Simulation summary

At the EAM (force field) level, Fe2CoPt [Cmcm, No. 63] shows a cell volume per atom of 11.6 Å^3/atom.
At the PBE level, a neutral nitrogen vacancy defect (site 3 of 3) in Ga3AlN3As [P3m1, No. 156] (32-atom cell) shows an average DOS within approximately ±0.4 eV of the Fermi level of 0.194 states/eV per atom.
At the MACE-MPA-0 (machine-learned potential) level, tin on the hafnium site in tetragonal hafnium(IV) oxide (under +0.75% of biaxial strain in the (001) plane, 1 in 8) shows a substitution energy E_sub of 6.23 eV.
At the HSE06 level, a film, in (001) orientation, of sodium hexafluoroarsenate(V) (about 8 Å thick (on the ordered crystal's own axes)) shows a theoretical minimum vertical band gap of 7.718 eV.